| Crystal | Space group | Functional | Intraband plasma frequency [eV] | rms band velocity at the Fermi level [×10⁵ m/s] | Figure of merit ρ0λ [×10⁻¹⁶ Ω m²] | ωp,min [eV] | Plasma frequency along the direction where it is highest [eV] | Resistivity–mean free path product along the best axis [×10⁻¹⁶ Ω m²] |
|---|---|---|---|---|---|---|---|---|
| Bi1 Cd1 Sb1 | P3m1 | r²SCAN+rVV10 | 6.02 | 9.97 | 14.5 | 5.87 | 6.31 | 13.6 |
| Pt7 Rh4 W1 | P-1 | r2SCAN | 4.46 | 3.07 | 8.36 | 3.90 | 5.25 | 6.46 |
| Mg5Pd | Pmma | r2SCAN | 5.98 | 8.86 | 12.8 | 5.74 | 6.41 | 11.6 |
| Ag2 Mg6 Sr1 | P4/mmm | r2SCAN | 6.20 | 9.18 | 12.1 | 5.05 | 6.71 | 10.4 |